Computed values

| compound | symmetry | method | mean energy of a set of vacancies [eV] |
|---|---|---|---|
| Fe2Mn3Si3 | P63/mcm | r²SCAN | 1.37 |